Ti/Ru(0001) (single adatom, B step, triangular microfacet) | RPBE | step-foot site energy referenced to the terrace -0.467 eV
Zn/Hf(0001) (single adatom, B step, triangular microfacet) | PBEsol | step-foot site energy referenced to the terrace -0.433 eV
Cu/Zn(0001) (single adatom, B step, triangular microfacet) | RPBE | step-foot site energy referenced to the terrace -0.909 eV
isolated Sb adatom at the A step of stepped Rh(111) (square microfacet) | PBEsol | step-foot site energy referenced to the terrace -1.050 eV
isolated Pt adatom at a close-packed step edge of V(110) | PBEsol | step-foot site energy referenced to the terrace -0.591 eV
Nb/Ti(0001) (single adatom, B step, triangular microfacet) | RPBE (remark: the adatom is metastable, as it's lower once it enters or rearranges the surface) | step-foot site energy referenced to the terrace -1.065 eV
isolated Zr adatom at a close-packed step edge of Ir(100) | PBEsol | step-foot site energy referenced to the terrace -0.457 eV